Formula; System; Theory; Remark; Result
As dangling bond (backed by two Ga) with Se in place of the As near the interface of Al2O3 on As-terminated GaAs(001); distance from interface 1 0.7 Å, within GaAs, upper (001) face ending in As and adjoining Al2O3; HSE; "one site in one model; one charge is only metastable; this method missed its lab check"; (+2/0) charge transition level above the VBM of GaAs -0.05 eV
P-vacancy defect near the interface of a pseudomorphically strained In0.5Ga0.5P epilayer on GaAs(001); at a depth of 0.7 Å in the In0.5Ga0.5P from interface 1, with 3 Ga + 1 In as nearest neighbors; TASK; "one site in one model; a metastable level in HSE06; not converged with the cell's size; the same calculation in HSE06 missed its lab check"; (-1/-2) charge transition level above the VBM of GaAs 1.21 eV
Ga vacancy near the interface between HfO2 and GaAs(110); site 1.1 Å inside GaAs from interface 2, where the lower (110) face of GaAs meets HfO2, with 3 As and 1 O nearest neighbours; HISS; "one site in one model; a metastable level in HSE06; includes a wider rearrangement of the stack; not converged with the cell's size; the same calculation in HSE06 missed its lab check"; (-2/-3) charge transition level above the VBM of GaAs 0.50 eV
As vacancy near the interface of Al0.25Ga0.75As strained in-plane to the GaAs(001) lattice; at a depth of 7.8 Å in the Al0.25Ga0.75As from interface 2, with 1 Al + 3 Ga as nearest neighbors; TASK; "one site in one model; a metastable level in HSE06; the same calculation in HSE06 missed its lab check"; "(+1/0) charge transition level above the VBM of GaAs 0.59 eV; (0/-1) charge transition level above the VBM of GaAs 0.61 eV"